polar orthorhombic (Pca21) HfO2 with Sr on 3.12% of the cation sites and compensating vacancies on 1.56% of the O sites ((111) film at -3% biaxial strain, one quasi-random Hf31SrO63 cell) was studied in r²SCAN+rVV10, where its mean q$_B$(Sr) equals 1.58 e, its mean q$_B$(Hf) equals 2.72 e and its mean q$_B$(O) equals -1.36 e.